DFT results

BeCN2 (space group I-4m2) / r2SCAN meta-GGA / E_f: -0.5 eV/atom
RbMn2P2 (space group I4/mmm) / r2SCAN meta-GGA / E_f: -0.7 eV/atom
BaLaDyMgS5 (space group Cmc21) / DFT (PBE) / E_f: -2.0 eV/atom
GdScTa2B6 (space group Amm2) / r2SCAN meta-GGA / E_f: -0.7 eV/atom